When holes in Be2Si2AsP3 (C2) is calculated with HSE06 + SOC, the highest power factor over relaxation time (300 K) is 14 ×10¹⁰ W/(m K² s), the highest power factor over relaxation time (600 K) is 45 ×10¹⁰ W/(m K² s) and the highest power factor over relaxation time (900 K) is 81 ×10¹⁰ W/(m K² s).
We ran r²SCAN+U and HSE06 on Zn₂VO₄ (No. 91) (remark: has imaginary modes) and found that its electronic permittivity is 4.70, its refractive index is 2.17, its birefringence is 0.041, its reflectance below the gap is 0.136, its electronic polarisability is 9.74 Å³ per formula unit and its highest polar longitudinal frequency is 733 cm-1.